DFT results

Formula & Case & Functional & Remark & Outgoing kinetic energy of the scattered helium projectile [eV] & Final-to-initial energy ratio of scattered He [%] & θ_out of reflected He w.r.t. the surface normal [°] & Scattering angle θ of reflected helium (from the direction of incidence) [°] \\
\hline
W(100) without adsorbates & one impact of a neutral 15 eV He atom, incident along the normal, on a line that passes 1.87 Å from W at the top and 1.94 Å from W at the top, slab at 0 K & r2SCAN molecular dynamics & not checked against measurements; one trajectory, not a mean & 13.78 & 91.9 & 18 & 162 \\